Simulation summary

formula  space group  case  method  remark  result
rhombohedral Co2AuSn4  R-3m  -  LAK  -  density of states within about 0.4 eV of the Fermi level 0.526 states/eV per atom
trigonal SnPtSe4  P-3m1  Se-site I (site 4 of 4), substituted fraction x = 1/24  HISS  -  density of states within about 0.4 eV of the Fermi level 0.164 states/eV per atom
Y2PtZn3  Pmm2  -  vdW-DF3-opt1  -  density of states within about 0.4 eV of the Fermi level 0.647 states/eV per atom
GaVCGe  -  freestanding sheet  PBEsol  -  density of states within about 0.4 eV of the Fermi level 0.555 states/eV per atom
NiAu2Zn  P4/mmm  neutral Zn vacancy, 32-atom cell  r2SCAN  doubtful  density of states within about 0.4 eV of the Fermi level 0.476 states/eV per atom
tetragonal YTiGe  I4/mmm  neutral Ge-site vacancy, calculated in a cell of 30 atoms  PBEsol  -  density of states within about 0.4 eV of the Fermi level 1.216 states/eV per atom; spin polarisation near the Fermi level -2.58 %; net spin moment of the cell 9.909 μB; largest spin moment on one atom 0.569 μB
tetragonal Sr5Pt2Sn  I4/mcm  Sr-site Ca (3-fold site), with 10% calcium  HSE12  -  density of states within about 0.4 eV of the Fermi level 0.432 states/eV per atom
trigonal GdAl2Si2  P-3m1  neutral antisite Si on the Al sublattice, calculated in a cell of 30 atoms  HSE12s  -  density of states within about 0.4 eV of the Fermi level 0.275 states/eV per atom; spin polarisation near the Fermi level 5.95 %; net spin moment of the cell 43.35 μB; largest spin moment on one atom 7.162 μB
tetragonal Y2IrRh  P4/mmm  Rh-site Pt, substituted fraction x = 1/8  HSEsol  -  density of states within about 0.4 eV of the Fermi level 0.334 states/eV per atom
cubic Nb3Mo5  Im-3m  Nb-site Ti, substituted fraction x = 1/12  r2SCAN  -  density of states within about 0.4 eV of the Fermi level 0.580 states/eV per atom
ZrTi3Mn2  P4/mmm  V substituting for Mn, 1 in 8  HSE06  -  density of states within about 0.4 eV of the Fermi level 0.715 states/eV per atom; spin polarisation near the Fermi level -31.93 %; net spin moment of the cell 7.368 μB; largest spin moment on one atom 3.523 μB
ThCo2P2  P4/nmm  -  r2SCAN+rVV10  -  density of states within about 0.4 eV of the Fermi level 0.347 states/eV per atom; spin polarisation near the Fermi level 6.04 %; largest spin moment on one atom 0.924 μB
MgPtPdAg  Pmmm  neutral Pt-on-Ag antisite, 32-atom cell  PBEsol  -  density of states within about 0.4 eV of the Fermi level 0.540 states/eV per atom
cubic LiBa2RuO6  Fm-3m  Ba-site Sr, substituted fraction x = 1/8  BLYP  -  density of states within about 0.4 eV of the Fermi level 0.551 states/eV per atom; net spin moment of the cell 0.001 μB; largest spin moment on one atom 0.000 μB
orthorhombic Ta2Ru5As  Pbam  -  r2SCAN+SOC  -  density of states within about 0.4 eV of the Fermi level 0.456 states/eV per atom
tetragonal V2MoSi  P42/mmc  -  SOGGA  doubtful: the average over energy may be far from the value at the Fermi level itself, and can even change the other way  density of states within about 0.4 eV of the Fermi level 0.808 states/eV per atom
orthorhombic YGe  Pnma  Ge-site In, substituted fraction x = 1/16  HSE06  -  density of states within about 0.4 eV of the Fermi level 0.386 states/eV per atom
TiAl3-type VPt3  -  Pt-site Sc (site 2 of 2), substituted fraction x = 1/27  r2SCAN  -  density of states within about 0.4 eV of the Fermi level 0.776 states/eV per atom; spin polarisation near the Fermi level 41.44 %; net spin moment of the cell 10.34 μB; largest spin moment on one atom 1.550 μB
trigonal CuAs2Se  P3m1  Cu-site Fe, substituted fraction x = 1/9  LDA  -  density of states within about 0.4 eV of the Fermi level 0.486 states/eV per atom; spin polarisation near the Fermi level 0.95 %; net spin moment of the cell 2.892 μB; largest spin moment on one atom 2.498 μB
tetragonal Rh3NiGa2  P4/mmm  -  LDA  -  density of states within about 0.4 eV of the Fermi level 0.937 states/eV per atom; spin polarisation near the Fermi level -32.63 %; largest spin moment on one atom 0.727 μB
trigonal Sn2S3Te  P3m1  neutral S-site vacancy (site 5 of 6), calculated in a cell of 48 atoms  vdW-DF2  -  density of states within about 0.4 eV of the Fermi level 0.258 states/eV per atom
Hf2Se3  R-3  -  TM  -  density of states within about 0.4 eV of the Fermi level 0.423 states/eV per atom
VNb2TaO8  P2/m  -  HSE06  doubtful: the cell isn't fully relaxed  density of states within about 0.4 eV of the Fermi level 0.146 states/eV per atom; spin polarisation near the Fermi level 91.11 %; largest spin moment on one atom 2.005 μB
B11 TiAu  P4/nmm  Ti-site As, substituted fraction x = 1/16  r2SCAN  -  density of states within about 0.4 eV of the Fermi level 0.540 states/eV per atom